compound & space group & case & theory & remark & result \\
\hline
calcium ruthenium trioxide (CaRuO3) & P6_322 & In incorporated on the Ca sublattice, 1 of 6 replaced & DFT-r2SCAN & - & density of states within about 0.4 eV of the Fermi energy 0.540 states/eV per atom \\
BaMg2Ti2O7 & Cmm2 & - & DFT-r2SCAN & doubtful & directional harmonic mean hole mass ⟨1/mh*⟩⁻¹ 1.593 m₀ \\
(100) MoTiHf2Si2 surface & P2_1/m & 13.8 Å thick & DFT-PBEsol & - & density of states within about 0.2 eV of the Fermi energy 0.643 states/eV per atom \\
HfZrVS6 & P312 & sheet, 2 layers & rVV10 & - & cleaving energy 0.42 J m⁻² \\